First-principles data

We ran HSE06-D3(BJ)//r2SCAN+rVV10 on MoO2Cl2 adsorbed on a full inhibitor layer of ethanol (bound by EtOH + OH* → C2H5O* + H2O; 3.4 per nm²), less one molecule per cell, on model native oxide of W: a-WO3, 4.1 OH nm⁻² (cell footprint 1.46 nm²) (remark: not checked against measurements; one patch of a glass that a learned potential made) and found that its molecular adsorption energy, E(surface + molecule) − E(surface) − E(molecule) is -0.86 eV.